Q: What does LDA+SOC give for B2 PdIn?
A: The density of states within about 0.2 eV of the Fermi level is 0.339 states/eV per atom and the mean Fermi velocity is 10.16 10⁵ m/s.

Task: estimate the SCAN result for tetragonal TiNbZn₂ (space group P4/mmm).
Answer: density of states within about 0.2 eV of the Fermi level 0.604 states/eV per atom and mean Fermi velocity 4.262 10⁵ m/s